First-principles data

ωB97X-D3(BJ) gives gaseous PHF⁻ (singlet, anion of: fluorohydridophosphorus) a zero-point energy of 0.238 eV. ωB97X-D3(BJ) predicts that gaseous InH(NH2) (name: amidohydridoindium) has a zero-point energy of 0.793 eV, a lowest harmonic wavenumber of 180 cm-1 and a highest harmonic wavenumber of 3698 cm-1.